Calculated properties

According to r²SCAN, Pu2Mo3Si4 (P21/c) has a states at Fermi level with spin-orbit coupling of 0.83 per eV per atom.
At the r²SCAN level, Ti2FeCoSb2 (P-4m2) shows a formation energy of -0.49 eV per atom.
According to HSE06, ZnC2O4·4H2O (P3121) has a calculated least direct gap of 5.21 eV and a calculated band gap with spin-orbit coupling of 5.21 eV.
At the r²SCAN level, Fe4V (P42/m) shows a volume of 11.9 Å³ per atom.